Computed values

compound & case & functional & remark & result \\
\hline
non-crystalline Ga$_{2}$O$_{3}$ & Ga atom (bonded to 5 O; to 4 O without the defect; 2.93 Å from the defect) at interstitial H (charge -1; as a hydroxyl; nearest metals Ga at 2.3 Å, Ga at 2.5 Å, Ga at 2.6 Å, Ga at 2.9 Å and Ga at 3.2 Å) & DFT-r2SCAN & such values missed their lab check; a learned potential made the glass; metals trap two of the electrons, and in HSE06 such forms are almost never as stable as charge +1; includes a lasting rearrangement of the glass & ⁷¹Ga quadrupole coupling C_Q (eQV_zz/h) 11.8 MHz; EFG asymmetry parameter η 0.83 \\
unsupported 8-cation-layer HfO$_{2}$ (111) slab cleaved from the cubic Fm-3m phase & unpassivated, symmetry enforced & r²SCAN on r²SCAN+rVV10 geometries & not checked against measurements; keeps its phase only while its symmetry is held & surface energy (mean of both faces) 1.08 J/m2; energy with respect to the bulk monoclinic (P21/c) phase 419.1 meV per cation; absolute difference in E$_{vac}$ between the top and bottom surfaces 0.00 eV \\
non-crystalline InGaZnO$_{4}$ & O atom (bonded to 2 Ga and 1 Zn; to 1 In, 2 Ga and 1 Zn without the defect; 2.47 Å from the defect) at an O vacancy (charge +2; the missing O was bonded to 2 Ga and 1 Zn; nearest metals Ga at 2.3 Å, Zn at 2.4 Å, Ga at 2.4 Å, Ga at 3.1 Å and In at 3.5 Å) & LAK on r²SCAN geometries & such values missed their lab check; a learned potential made the glass & ¹⁷O quadrupole coupling constant (C_Q) 3.84 MHz \\
MoO$_{2}$Br$_{2}$ adsorbed on Si-precovered Mo(110) with 10.7 Si atoms per nm² & slab area 1.12 × 10⁻¹⁴ cm² per cell & rev-vdW-DF2 & an adsorbed state may be short-lived & d(Mo_ads–Si_surf), shortest 2.48 Å; d$_{min}$(Mo_ads-Mo_surf) 3.05 Å; d(Br_ads–Si_surf), shortest 2.33 Å; d(O_ads–Si_surf), shortest 1.63 Å; d(O_ads–Mo_surf), shortest 2.23 Å; maximum Mo-Br bond length within the adsorbate 2.86 Å \\